DFT results

formula & system & method & remark & s-projected atomic spin population (PAW sphere) [electrons] & p-projected spin density integrated over the atomic PAW sphere [electrons] \\
\hline
amorphous In-Zn oxide (In:Zn = 1:3) & O atom (neighbours Zn at 1.94 Å (which has 3 O), Zn at 1.94 Å (4 O), Zn at 2.01 Å (5 O), Zn at 2.18 Å (5 O); 2.71 Å from the defect) at an O vacancy holding two H (charge +1; as two H on metals; the missing O was bonded to 1 In and 3 Zn; nearest metals Zn at 1.9 Å, Zn at 2.1 Å, Zn at 2.2 Å, In at 2.4 Å and Zn at 3.0 Å) & r2SCAN & a learned potential made the glass; the structure isn't a minimum in HSE06; this form is never the stable one in HSE06 & 0.001 & 0.064 \\